one-shot HSE06 on r2SCAN+rVV10 orbitals and geometries run on freestanding ZnO thin film with (10-10) orientation and 6 cation layers derived from the wurtzite structure (P63mc), 2×1 cell, bare, doped with 1 In for Zn and 1 N for O per 34 Å² cell, dopants in the outermost cation layer (remark: the same calculation in r2SCAN+rVV10 missed its lab check) finished: energy change on moving In from the film's middle to the site, negative if favorable = -0.567 eV per In
LDA on r2SCAN+rVV10 geometries run on vacuum-separated ZrO2 (101) slab containing 6 cation planes and constructed from the tetragonal structure (space group P42/nmc), indexed on a 3.6 × 3.6 × 5.2 Å cell, bare, doped with 2 In for Zr and 1 O vacancy per 45 Å² cell, dopants in the second cation layer (remark: the same calculation in r2SCAN+rVV10 missed its lab check; the doped film is only metastable with the dopants in the middle; includes a rearrangement of a face with the dopants in the middle) finished: energy change on moving In from the film's middle to the site, negative if favorable = -0.418 eV per In